Computed values

Within HSE, DB_In (back bonds to 2 P + 1 O) near the HfO2/InP interface on the In-terminated (001) face of InP (1.0 Å from interface 2 on the InP side, bottom cation-terminated InP(001) surface in contact with HfO2) (remark: one site in one model; one charge is only metastable; the carrier is trapped on other atoms nearby; this method failed its lab check on Si and SiC) is found to have a transition level above valence band of InP (+1/0) of 1.88 eV, a transition level above valence band of InP (+1/-1) of 1.80 eV and a transition level above valence band of InP (0/-1) of 1.71 eV.